* monoclinic CoPt<sub>2</sub>NiSi<sub>4</sub> [Pm]: PET-OMat-S (machine-learned potential) shear modulus (Hill average) 79.19 GPa, Young's modulus (Hill average) 206.9 GPa
* cubic CuAl [Pm-3m], at the lattice parameters of RhAl: DFT-PBEsol density of states within about 0.2 eV of the Fermi level 0.332 states/eV per atom, mean Fermi velocity 8.872 10⁵ m/s, elastic constant C11 111.5 GPa, elastic constant C12 123.2 GPa, elastic constant C44 47.86 GPa
* hexagonal AuGaO<sub>2</sub> [P6<sub>3</sub>/mmc]: DFT-PBE volume 13 Å³ per atom
* tetragonal MoTiTe<sub>4</sub> [P4/mmm], (001) biaxial strain, ε = -1.5%: DFT-HSE06 largest spin moment on one atom 1.829 μB
* NbTeSe, two-dimensional (2D) nanosheet: DFT-r2SCAN energy of formation -0.7 eV per atom
* TaVO5 [Cm], on the lattice of TaNbO5: DFT-PBEsol computed smallest direct gap 1.720 eV
* Ti2ZrSi2 [I4/mmm]: DFT-PBEsol density of states within about 0.2 eV of the Fermi level 0.700 states/eV per atom, Drude plasma energy (mean over directions) 3.730 eV, Drude plasma energy (in the basal plane) 4.198 eV, Drude plasma energy (along c) 2.548 eV, resistivity times mean free path, ρλ (mean over directions) 13.57 10⁻¹⁶ Ω m², resistivity times mean free path, ρλ (in the basal plane) 10.65 10⁻¹⁶ Ω m²
* tetragonal SiWO<sub>5</sub> [I4mm]: DFT-PBEsol energy of formation -2.3 eV per atom
* B2 TiZn, relaxed from Pmma: DFT-PBE energy of formation -0.2 eV per atom
* orthorhombic HfZr<sub>2</sub>O<sub>6</sub> [Immm], under 4 GPa: DFT-PBE mean electron mass 0.83 electron masses
* 6R-TaSe<sub>2</sub>, initial space group R3m, form 2: rev-vdW-DF2 (remark: doubtful: it includes the strain energy of another functional's geometry) energy of formation -0.8 eV per atom
* tetragonal HgSn<sub>4</sub>S<sub>2</sub>Te<sub>3</sub> [I4mm], under 1 GPa: DFT-PBEsol density of states within about 0.2 eV of the Fermi level 0.304 states/eV per atom
* rhombohedral In<sub>2</sub>Te<sub>2</sub>S [R3m]: DFT (LDA) density of states within about 0.2 eV of the Fermi level 0.329 states/eV per atom
* rhombohedral Sn<sub>2</sub>Si<sub>3</sub>Ge<sub>5</sub> [R3m], under uniaxial strain of -3% in the [1-100] direction: RPBE density of states within about 0.2 eV of the Fermi level 0.062 states/eV per atom
* tetragonal Cd<sub>2</sub>SSe [P-4m2]: AM05 computed band gap 0.7 eV
* tetragonal TaVS<sub>5</sub> [I4mm], under 4 GPa: DFT-PBEsol change in volume -7.315 %
* Al2TaNbO8 [Pnc2]: DFT-PBEsol volume 10 Å³ per atom
* Sc2O3 [R-3c], -3% uniaxial strain along [1-100], other dimensions held: HSE03 computed band gap 5.9 eV [experiment: unstrained Sc2O3 (Ia-3): band gap = 6.0 eV (approximate)]
* tetragonal ThSbSe [P4/nmm]: SevenNet-l3i5 (machine-learned potential) energy of formation -1.3 eV per atom
* hexagonal LiAg<sub>3</sub> [P6<sub>3</sub>/mmc], (0001) biaxial strain, ε = +3%: LDA (VWN) (remark: doubtful: it includes the strain energy of another functional's geometry) energy relative to the unstrained cell 23.30 meV/atom
* hexagonal NbMoTe<sub>4</sub> [P-6m2]: DFT-PBE density of states within about 0.2 eV of the Fermi level 0.536 states/eV per atom
* trigonal BaAlSiH [P3m1], (10-10) biaxial strain, ε = +3%: r²SCAN+D3(BJ) computed band gap 0.8 eV
* orthorhombic SnS<sub>2</sub> [Ibam]: r²SCAN+D3(BJ) computed smallest direct gap 2.455 eV [experiment: SnS2 (CdI2 type, P-3m1): smallest direct gap = 2.88 eV (single crystal, forbidden direct transitions, optical absorption)]
* NbRhS<sub>4</sub>, two-dimensional (2D) nanosheet: DFT-HSE06 computed band gap 0.9 eV